{"formula": "non-crystalline In-Zn oxide of metal composition In:Zn = 1:3", "case": "Zn atom (bonded to 4 O; 2.87 Å from the defect) at an O vacancy with one H 3.9 Å away (charge -1; as H on metal; the missing O was bonded to 1 In and 3 Zn; the metals nearest to the vacant site are Zn at 1.5 Å, Zn at 1.7 Å, Zn at 1.8 Å, Zn at 2.6 Å and Zn at 2.9 Å)", "xc": "r2SCAN", "remark": "not checked against measurements; a learned potential made the glass; metals trap two of the electrons, and in HSE06 such forms are almost never as stable as charge +1; without the cell's charged background, about 0.2 eV higher per unit of positive charge; with the core hole its sign may differ", "initial-state Zn 1s core-level binding energy shift relative to the Zn average in the defect-free film [eV]": -0.27, "defect-induced initial-state shift in the Zn 1s binding energy of the same atom [eV]": -0.02}
{"formula": "ligand redistribution NbBr5(g) + BCl3(g) → NbBr4Cl(g) + BBrCl2(g)", "xc": "PBE0-D3(BJ)//ωB97X-D3(BJ)", "remark": "not checked against measurements", "enthalpy change from reactants to products at 298 K [kJ/mol]": 12.5}
{"formula": "3C-silicon carbide", "sg": "F-43m, #216", "case": "C-site B neighboring Si-site B, 3C polytype, charge -1, C3v symmetry, local vibrational mode: the highest of 2, mostly of atoms other than the defect's B and B, in a phonon gap", "xc": "PBEsol at r2SCAN's lattice", "remark": "its lab check passed, but had no case like this", "ν_harm [1/cm]": 715}
{"formula": "zinc-blende indium phosphide", "case": "In-vacancy-assisted migration of In-site Fe, path: the lowest for long-range travel, charge -3", "xc": "HSE06", "remark": "a rival form or path lies close; the same calculation in r2SCAN missed its lab check", "migration volume (positive if pressure raises the barrier) [Å^3]": -3.2, "dE_m/dε for in-plane biaxial strain, (001) plane (ε > 0 in tension, min. over orientations) [meV/%]": -38, "rate of change of the diffusion barrier with equibiaxial tensile strain in the (001) plane, highest value over orientations [meV/%]": 98, "smallest signed change in migration barrier per unit tensile strain over all orientations, uniaxial stress along [110] [meV/%]": -27, "maximum strain derivative of the migration barrier over orientations, uniaxial stress along [110] (tensile strain positive) [meV/%]": 61}
{"formula": "slab model of the tetragonal Hf0.5Zr0.5O2 (100) surface (P42/nmc, free-standing, 8 cation layers)", "case": "indexed on a 3.6 × 3.6 × 5.2 Å cell, Hf and Zr in alternate planes, with 1 NH3 taken up on each face per 37 Å² cell", "xc": "r2SCAN+rVV10", "remark": "not checked against measurements; it may have no barrier to the lower form; only metastable", "mean cation–anion bond length in cation layer 1 (numbered from the surface, average of the two faces) [Å]": 2.096, "mean cation–anion bond length in cation layer 2 (numbered from the surface, average of the two faces) [Å]": 2.162, "mean cation–anion bond length in cation layer 3 (numbered from the surface, average of the two faces) [Å]": 2.137, "mean cation–anion bond length in cation layer 4 (numbered from the surface, average of the two faces) [Å]": 2.148}
{"formula": "H-passivated Si(100)-2×1 surface made up of H–Si–Si–H dimers", "case": "band of the bend of SiH bonded to three Si (8 modes per cell) at the reacting site before the step Si-H* + Hf(OMe)4 → Si-Hf(OMe)3* + MeOH, 1.2 nm² cell", "xc": "r2SCAN+rVV10", "remark": "not checked against measurements", "IR intensity per cell with the field normal to the surface [km/mol]": 0.9}
{"formula": "wurtzite zinc oxide", "sg": "P63mc, #186", "case": "O-site S neighboring O-site S, in its lowest form at each charge", "xc": "DD-r2SCAN", "remark": "the pair may not be bound; not checked against measurements", "algebraically smallest eigenvalue of P_ij, the elastic dipole tensor, in the 0 charge state (positive if the crystal expands) [eV]": 23.4, "middle principal value of the elastic dipole tensor P_ij at q = 0 (positive = expands the crystal) [eV]": 23.5, "elastic dipole tensor, max. principal value (q = 0, > 0 for expansion) [eV]": 24.4}
{"formula": "GaN (wurtzite), Sr content 4.17% and Ge content 4.17% of cation sites", "case": "stress-free, one quasi-random Ga44Sr2Ge2N48 cell", "xc": "PBEsol", "remark": "not checked against measurements", "longitudinal acoustic velocity along c (open circuit) [km/s]": 7.64}
{"formula": "tetragonal (P42/nmc) phase of Hf0.25Zr0.75O2 doped with Sc on 12.5% of cation sites, with 3.12% of the O sites vacant for charge compensation", "case": "stress-free, one quasi-random Zr21Hf7Sc4O62 cell", "xc": "r2SCAN+rVV10", "mean Born effective charge on Sc atoms [e]": 3.95, "mean Born effective charge on Zr atoms [e]": 5.40, "mean Born effective charge on Hf atoms [e]": 5.28, "mean Born effective charge on O atoms [e]": -2.68}
{"formula": "monoclinic (P21/c) ZrO2 with Al on 12.5% of the cation sites and compensating vacancies on 3.12% of the O sites", "case": "clamped to the polar phase's (111) plane at +2% biaxial strain, in its own lowest orientation, one quasi-random Zr28Al4O62 cell", "xc": "r2SCAN+rVV10", "effective coordination number (ECN) of Al": 5.3, "mean bond length at Al sites [Å]": 1.914, "effective coordination number (ECN) of Zr": 6.4, "mean bond length at Zr sites [Å]": 2.132, "effective coordination number (ECN) of O": 3.2, "mean bond length at O sites [Å]": 2.095}
{"formula": "low quartz (silica)", "case": "Si-site Mg neighboring Li at an interstitial site, charge 0, spin 1/2, about C1 symmetry, nucleus: Mg with 4 O at 1.83 to 1.99 Å and 1 Li at 2.60 Å, part of the defect, 1.99 Å from the atom with the most spin", "xc": "PBEsol on HSE06 geometries", "remark": "the isotropic part lacks core polarization", "A_iso(²⁵Mg) [MHz]": 2.77, "anisotropic ²⁵Mg hyperfine coupling constant b (A∥ = a + 2b) [MHz]": -0.18}
{"formula": "gaseous GaCl(AsH3)", "case": "name: (arsine)chlorogallium", "xc": "binary-encounter-Bethe (BEB) theory on G0W0 levels//ωB97X-D3(BJ)", "remark": "not checked against measurements", "total electron-impact ionization cross section Q_ion(10 eV) [Å²]": 0.160, "total electron-impact ionization cross section Q_ion(12 eV) [Å²]": 1.01, "total electron-impact ionization cross section Q_ion(15 eV) [Å²]": 3.07, "total electron-impact ionization cross section Q_ion(20 eV) [Å²]": 6.32, "total electron-impact ionization cross section Q_ion(30 eV) [Å²]": 10.1, "total electron-impact ionization cross section Q_ion(50 eV) [Å²]": 12.5}
{"formula": "InAlP2", "sg": "P-4m2", "case": "Mo on Al's site", "xc": "r2SCAN", "net atomic charge of Mo from Bader analysis, defect charge state +1 [e]": 1.09, "net atomic charge of Mo from Bader analysis, defect charge state -1 [e]": 0.82}
{"formula": "TS-2 of the water attack cleaving the Si–Si bond in Si(SiH3)F2-SiH3, a silicon cluster model, in aqueous solution", "case": "4 further explicit waters, in pure water, associative path; at this point: Si-Si breaks and H transfer", "xc": "B3LYP-D4/C-PCM", "Si-Si bond distance (bond to the leaving group) [Å]": 3.422, "imaginary frequency magnitude [1/cm]": 74}
{"formula": "amorphous 1:4:1 indium-gallium-zinc oxide", "case": "O atom (bonded to 1 In and 2 Ga; 3.01 Å from the defect) at an O vacancy holding one H (charge +1; as H on metal; the missing O was bonded to 2 Ga; nearest metals Ga at 1.8 Å, Ga at 2.4 Å, Zn at 2.7 Å, Ga at 2.9 Å and Zn at 3.0 Å)", "xc": "r2SCAN", "remark": "such values missed their lab check; a learned potential made the glass", "¹⁷O quadrupole coupling C_Q (eQV_zz/h) [MHz]": 5.39, "electric field gradient asymmetry parameter": 0.52}
{"formula": "V2AlC (vanadium aluminum carbide)", "sg": "P63/mmc, #194", "case": "Sb diffusion via vacancies, on Al's site, paired with a vacancy of Al", "xc": "optB86b-vdW on r2SCAN geometries", "remark": "not checked against measurements", "solute–vacancy binding energy (positive = attractive) [eV]": 0.51}
{"formula": "WSe2", "case": "recoiling W atom, 2H polytype, bonded to 6 Se, 150-atom cell at 0 K, at r2SCAN+rVV10's lattice, kicked along [-1 0.5 0.5 0.29], 24° from pointing at a bonded neighbour, on a line that passes 1.0 Å from the Se atom 2.3 Å ahead, one trajectory after a recoil of 35.7 eV", "xc": "r2SCAN molecular dynamics", "recoil atom displacement after 95.71 fs [Å]": 3.13, "recoil atom displacement after 144.13 fs [Å]": 3.94, "recoil atom displacement after 210.34 fs [Å]": 4.49, "recoil atom displacement after 314.38 fs [Å]": 5.03, "recoil atom displacement after 471.88 fs [Å]": 5.82, "recoil atom displacement after 704.38 fs [Å]": 5.68}
{"formula": "amorphous In-Ga oxide (In:Ga = 1:2)", "case": "In atom (bonded to 7 O; 3.54 Å from the defect) at an O vacancy holding one H (charge -1; as H on metal; the missing O was bonded to 2 Ga; nearest metals Ga at 1.4 Å, Ga at 1.7 Å, Ga at 2.6 Å, In at 2.9 Å and In at 3.5 Å)", "xc": "HSE06 on r2SCAN geometries", "remark": "such values missed their lab check, which had only other elements; a learned potential made the glass; metals trap two of the electrons, and in HSE06 such forms are almost never as stable as charge +1", "¹¹⁵In C_Q [MHz]": -76}
{"formula": "Zn at the Σ7 (0001) twist boundary in hexagonal close-packed Ru", "case": "one solute atom per 1.33 nm²", "xc": "r2SCAN", "remark": "only its sign was checked against measurements", "Rice-Wang embrittlement energy per solute atom, signed negative for embrittlers and positive for cohesion enhancers, solute at its lowest-energy site on either fracture surface [eV]": -0.69, "solute-induced change in work of separation, with the solute at its most stable site on either fracture surface [J/m2]": -0.08}
{"formula": "TaNBr4* dissociation into TaBr4* and N* on the N-terminated ε-TaN(10-11) surface", "xc": "rev-vdW-DF2", "remark": "a lower path, on which other bonds change too, may exist", "r(Ta···N) of the scissile bond in the transition structure [Å]": 3.38, "imaginary frequency of the transition state (magnitude, rigid slab) [1/cm]": 151, "transition-state net Bader charge of the adsorbate [e]": -1.71, "ΔZPE‡ (forward) [eV]": -0.03}
{"formula": "bare Cu(111)", "case": "band of the symmetric Mo-O stretch of O bonded to Cu and Mo (one mode per cell) at the reacting site after the step MoO2Cl2 → MoO2Cl* + Cl*, 0.9 nm² cell", "xc": "PBEsol", "remark": "such values missed their lab check in r2SCAN+rVV10; the product may have lower forms", "ν̃_harm [1/cm]": 874}
{"formula": "cubic zinc sulfide", "case": "Be at an interstitial site, in the lowest form on its migration path", "xc": "HSE06", "remark": "not checked against measurements", "one third of the trace of the isotropic elastic dipole tensor, Tr(P)/3, in the +2 charge state with the Fermi energy at the valence-band edge (positive if the defect expands the lattice) [eV]": 8.7}
{"formula": "C", "sg": "Fd-3m", "case": "S on C's site next to S on C's site, charge -1, spin 1/2, about Cs symmetry, nucleus: C with 4 C at 1.43 to 1.60 Å and 1 S at 2.08 Å, 2.08 Å from the atom with the most spin", "xc": "PBEsol on HSE06 geometries", "isotropic ¹³C hyperfine coupling constant [MHz]": 38.3, "anisotropic ¹³C HFC A_aniso (A∥ = A_iso + 2A_aniso) [MHz]": 0.84, "∫(ρ↑ − ρ↓) dV over the atom's Voronoi cell [electrons]": 0.013}
{"formula": "single H trapped at an O vacancy in amorphous In–Zn–O with an In:Zn cation ratio of 1:5", "case": "charge -1, with H bonded to Zn at 1.76 Å, Zn at 1.78 Å, Zn at 2.12 Å, and 2.55 Å from the nearest O", "xc": "r2SCAN", "remark": "a learned potential made the glass; this method's wavenumbers just missed their lab check", "highest H vibrational frequency in the harmonic approximation [1/cm]": 1205, "Bader net charge on hydrogen [e]": -0.48}